Ba1 La2 O7 Sc2 (P42/mnm), O vacancy, 8j site at (0.3, 0.3, 0.29)
functional: DD-RSH-CAM
remark: further charges may be stable
charge-state transition level (+2/+1) referenced to the VBM: 3.83 eV
charge-state transition level (+2/+1) under the CBM: 2.73 eV
charge-state transition level (+1/0) referenced to the VBM: 4.80 eV
charge-state transition level (+1/0) under the CBM: 1.75 eV

half-Heusler YNiSb, Ge replacing Sb
functional: hybrid DFT (HSE06)
charge-state transition level (0/-1) referenced to the VBM: 0.02 eV
charge-state transition level (0/-1) under the CBM: 0.42 eV